DFT results

PET-MAD-S 1.6 (machine-learned potential) run on Ti5Sb (space group Cmmm), (010) surface, 19.5 Å film finished: surface energy = 2.26 J/m²